| Crystal | Symmetry | System | Method | Remark | Result |
|---|---|---|---|---|---|
| NiP | Pbca | (001) surface, 8.9 Å film | DFT (PBEsol) | - | surface energy σ 1.32 J/m2 |
| orthorhombic AgCaPO4 | Cmcm | Hg_Ag, 1 of 4 replaced | DFT (PBEsol) | doubtful | net spin magnetisation per cell 0.217 Bohr magnetons; maximum atom-resolved spin moment 0.086 Bohr magnetons |